First-principles data

Sn6SSe5 (C2/m); LDA (remark: doubtful: it includes the strain energy of another functional's geometry); formation energy per atom: -0.45 eV per atom
K₂Au₂ZrTe₄ (C222); SevenNet-l3i5 (machine-learned potential); formation energy per atom: -0.79 eV per atom